DFT results

Crystal	Method	Remark	n-type SBH [eV]	p-type SBH [eV]
NiSb(10-10) on cubic C(100)	r²SCAN+rVV10 with HSE06 band edges	this method failed a lab check: a barrier's change between two metals on one substrate	4.18	1.12
PdCoO<sub>2</sub>(01-12) on hexagonal GaN(0001)A	r²SCAN+rVV10 with HSE06 band edges	this method failed a lab check: a barrier's change between two metals on one substrate	1.18	2.02